Q: What does r2SCAN+rVV10 give for Hg3NbF6 in P-31m?
A: The computed band gap is 0.00 eV.
Experimentally, Hg3NbF6 (phase not stated) has a band gap of 0 eV (a metal, no gap).

Task: estimate the r2SCAN result for K2SnO2 in P2_12_12_1.
Answer: formation energy per atom -1.56 eV per atom

Q: What does PBEsol give for Ca2Pd3Sb in R-3m?
A: The volume is 19.7 Å^3/atom.

Task: estimate the r2SCAN result for SrSnP in P4/nmm.
Answer: crystal density 4.58 g/cc, signed distance to the hull of all other phases (positive above) -18 meV per atom, cohesive energy 3.69 eV per atom and electronic DOS g(EF) 0.28 per eV per atom